DFT results

OH-terminated m-HfO$_2$(-111) (terminal OH: 2.3 nm⁻², bridging OH: 2.3 nm⁻²), surface O atom (bonded to 2 H and Hf; donating an H bond to Br; 0.4 Å above the adsorbate-free surface's top heavy atom) beside reacted HBr (split into Br (on Hf) and H (on O)), coverage 0.76 per nm² by r2SCAN on r2SCAN+rVV10 geometries (remark: other products may be lower) => Bader charge of O (ground state) -1.32 e, Bader charge of O (with the core hole, counting its charge) -0.92 e
O_i in amorphous InGaZnO$_4$ with a low mass density of 5.24 g/cm³, at a site where it rests at charge 0 as a peroxide ion, with O bonded to Ga at 1.99 Å, In at 2.21 Å, and O bonded to Zn at 2.07 Å, In at 2.25 Å, Zn at 2.29 Å by HSE06 (relaxed in HSE06) (remark: a learned potential made the glass; not checked against measurements, and a related check on crystals missed; one site in one model; includes a lasting rearrangement of the glass; a lower form of another sort isn't counted) => effective correlation energy U -1.55 eV
NH$_2$/NH$_3$-terminated AlN(0001), with NH$_2$ on 3/4 and NH$_3$ on 1/4 of the topmost Al atoms, tetraisopropoxohafnium adsorbed, 1.00 nm² cell by rev-vdW-DF2//r2SCAN+rVV10 (remark: not checked against measurements; crowded by its periodic images; the polar slab has an unscreened field) => molecular adsorption energy (negative if bound) -1.14 eV
bare RuAl(110), surface Al atom (bonded to 6 Ru and 4 Al, and to Ga of the adsorbate; 0.1 Å below the adsorbate-free surface's top heavy atom; one of 2 alike) beside reacted GaEt3 (split into C2H5Ga (on Al and Ru) and 2 × C2H5 (on Ru)), coverage 1.00 per nm² by r2SCAN ΔSCF on r2SCAN+rVV10 geometries (remark: its lab check passed, but had no case like this; its calibration, in a metal, may not carry over; other products may be lower) => core-level Al 2p3/2 binding energy (from the Fermi level, calibrated to one measured line) 72.34 eV
gaseous Sr(OH)2⁻, doublet, anion of: dihydroxostrontium by ωB97X-D3(BJ) => zero-point energy 0.628 eV, lowest harmonic wavenumber 104 cm-1, highest harmonic wavenumber 3985 cm-1
germanium in Fd-3m, cubic, Ge-site P at a perfect (undissociated) screw dislocation, Burgers vector 1/2⟨110⟩, line along ⟨110⟩, core structure: glide set, reconstructed with a double period, one defect per 16.1 Å of line by HSE06 on r2SCAN geometries (remark: not checked against measurements; an electronic state is unsure) => most stable charge state (at the core, Fermi level 48% of the way up the gap) 1 e, most stable charge state (in the bulk, Fermi level 48% of the way up the gap) 1 e
gaseous RuO2I2⁺, doublet, rearranged, cation of: diiododioxoruthenium by ωB97X-D3(BJ) => Hirshfeld charge on the Ru atom 0.71 e, Hirshfeld charge on each O atom -0.18 e, Hirshfeld charge on each I atom 0.32 e, Hirshfeld spin population on the Ru atom 0.07, Hirshfeld spin population on each O atom 0.04, Hirshfeld spin population on each I atom 0.43
TaP in I41md, free-standing 1.24 nm diameter [110] nanowire, 36 atoms per repeat, as Ta18P18 by r2SCAN (remark: partly reconstructed from the ideal cut) => mean change in bond length on relaxing from the ideal cut 2.9 %, largest distance between nuclei across the wire 13.1 Å
amorphous organosilicate dielectric (SiCOH) with a CH$_2$ bridge fraction of 0.25 (model composition Si$_{32}$C$_{16}$O$_{48}$H$_{32}$), reaction Si-O + HCl → Si-Cl + H-O of one molecule with one Si-O bond, at one 1.62 Å bond picked as typical, with the attacked Si bonded to 3 O and 1 C, and the leaving O to 2 Si at an angle of 142° to the bond by PBE0-D3(BJ) on r2SCAN+rVV10 geometries (remark: not checked against measurements; the glass is a bond-switching model) => energy of the molecule beside the bond before it reacts (relative to the free gas and the empty glass) -0.25 eV
bare CoSi2(111), ending in a Si-Co-Si trilayer, O atom (in C2CoNO3; bonded to N) of reacted Co(CO)3(NO) (split into C2CoNO3 (on Co and Si) and CO (on Co)), coverage 0.91 per nm² by r2SCAN ΔSCF on r2SCAN+rVV10 geometries (remark: its lab check passed, but had no case like this; other products may be lower) => core-level O 1s binding energy (from the Fermi level, calibrated to one measured line) 532.68 eV
CH$_2$C(C)CH adsorbate on Ru(10-11) by rev-vdW-DF2 => shortest bond from adsorbate C to surface Ru 2.06 Å, longest C-C bond length within the adsorbate 1.50 Å, longest C-H bond length within the adsorbate 1.10 Å
free pair of neutral vanadium and xenon atoms, lowest electronic state found, head-on collision, by centre-of-mass energy by scalar-relativistic ωB97M-V (remark: not checked against measurements) => distance of closest approach (at 1 eV) 2.376 Å, distance of closest approach (at 3 eV) 2.091 Å, distance of closest approach (at 10 eV) 1.775 Å, distance of closest approach (at 30 eV) 1.474 Å, distance of closest approach (at 100 eV) 1.150 Å, distance of closest approach (at 300 eV) 0.877 Å